Calculated properties

We ran DFT (LDA) on LaYGeI2 [R3m] (remark: doubtful: it includes the strain energy of another functional's geometry) and found that its formation energy from the elements is -1.47 eV/atom.
We ran DFT-PBE on YSc4N5 [C2/m] (remark: without LO-TO splitting) and found that its highest phonon wavenumber at q = 0 (without LO–TO splitting) is 600 cm⁻¹.
We ran DFT-PBE on Zn12V2TiHf [I4/mmm, tetragonal] and found that its V/N is 14.8 Å^3/atom.
When a (10-10)-oriented ordered Ta0.5Nb0.5C surface [P-3m1, trigonal] (8.1 Å slab) is calculated with DFT-PBE, the calculated bandgap energy is 0.00 eV.
When a (11-20)-oriented AgCoAs2 surface [P-3m1, trigonal] (7.6 Å slab) is calculated with DFT-PBE, the density of states N(E) averaged over approximately E_F ± 0.2 eV is 0.769 states/eV per atom.
When phenacite-type Ge3N4 is calculated with DFT-PBEsol, the cell length a is 8.051 angstrom, the unit-cell edge length c is 3.082 angstrom, the density is 5.258 g/cm3, the average nearest-neighbour interatomic distance is 1.836 angstrom and the separation of the closest pair of atoms is 1.834 angstrom. Experiment gives it a = 8.032, c = 3.078 Å (β). Experiment gives Ge3N4 (hexagonal) a density of 5.25 g/cm³ (powder, 298 K).
We ran DFT-PBE on a (110)-oriented zincblende TiC surface [F-43m, cubic] (11.7 Å slab) and found that its average nearest-neighbour interatomic distance is 2.010 angstrom, its film thickness measured between the outermost atomic centers is 9.902 angstrom and its separation of the closest pair of atoms is 1.977 angstrom.
When a (001)-oriented Pt2Mo-type Ni2V surface [Immm, orthorhombic] (15.0 Å slab) is calculated with DFT-PBEsol, the density of states N(E) averaged over approximately E_F ± 0.2 eV is 1.087 states/eV per atom.
We ran DFT-PBEsol on the (11-20) surface of TiNbCN [R3m] (6.1 Å film) and found that its average nearest-neighbour interatomic distance is 2.039 angstrom, its film thickness measured between the outermost atomic centers is 4.650 angstrom and its separation of the closest pair of atoms is 1.957 angstrom.
We ran rVV10 on a neutral tin antisite on the germanium site (SnGe) in ordered Sn0.5Ge0.5Se [Pmn2_1, orthorhombic] (32-atom simulation cell) and found that its mean radial shift ⟨Δr⟩ of the defect's first neighbours (negative if inward) is 0.104 angstrom and its maximum change in position of a host atom is 0.129 angstrom.
We ran DFT (LDA) on a (11-20)-oriented ordered In0.5Al0.5N surface [R3m, rhombohedral] (5.0 Å slab) and found that its EA is 4.60 eV.
We ran DFT-PBE on Cd3F2BrCl3 [Fmm2, orthorhombic] and found that its effective mass of electrons is 0.32 m0.
We ran DFT-PBEsol on the (0001) surface of LuF3 [P-3c1] (3.4 Å film) and found that its EA is 2.49 eV.
We ran DFT-PBE on a neutral native silicon interstitial (Si_i) in diamond cubic Si [Fd-3m, cubic] (54-atom simulation cell) and found that its maximum change in position of a host atom is 0.088 angstrom.
When the (10-10) surface of wurtzite AlP [P63mc] (6.7 Å film) is calculated with optB88-vdW, the EA is 4.11 eV.
When gallium incorporated on the aluminum sublattice (GaAl) in Al2Co [P-3m1, trigonal] (Ga doping level: 25%) is calculated with DFT-PBEsol, the cell length a is 2.768 angstrom, the unit-cell edge length c is 6.032 angstrom, the average bond length at the dopant site (3 nearest neighbors) is 2.444 angstrom and the per-atom volume change ΔV/V_0 is 0.211 %.
When ordered InSe0.5S0.5 [P3m1, trigonal] is calculated with PBE+D3(BJ), the V/N is 27.7 Å^3/atom.
When a (111)-oriented MoK2Cl6 surface [Fm-3m, cubic] (16.8 Å slab) is calculated with DFT-PBEsol, the largest atomic spin magnetic moment is 1.270 μB.
When a (100)-oriented tetragonal TiSrO3 surface [I4/mcm, tetragonal] (11.1 Å slab) is calculated with rigid-ion Morse (force field) (remark: doubtful), the surface energy per unit area is 1.66 J m⁻².
We ran DFT-r2SCAN on Y4TaSbNb2O16 [C2] (remark: doubtful: it includes the strain energy of another functional's geometry) and found that its formation energy from the elements is -3.26 eV/atom.
We ran DFT (LDA) on mercury incorporated on the indium sublattice (HgIn) in In2Sc5N7 [Immm, orthorhombic] (on 1 of 4 sublattice sites) (remark: doubtful: it includes the strain energy of another functional's geometry) and found that its substitution energy is 3.07 eV.
When a nanosheet of NiCdO2 is calculated with DFT-PBE, the cell length a is 2.978 angstrom, the average nearest-neighbour interatomic distance is 2.106 angstrom, the vertical distance between the top and bottom atoms is 0.000 angstrom, the mean Ni–neighbor distance (4 nearest neighbors) is 2.106 angstrom and the mean Cd–neighbor distance (4 nearest neighbors) is 2.106 angstrom.
When the (110) surface of zinc-blende CdTe [F-43m] (7.0 Å film) is calculated with revPBE, the EA is 3.56 eV. When CdTe (zinc blende, F-43m) is measured, the electron affinity is 4.28 eV (300 K).
When Cd2CaAs2 [P-3m1, trigonal] is calculated with DFT-HSE06, the calculated minimum direct energy gap is 1.123 eV.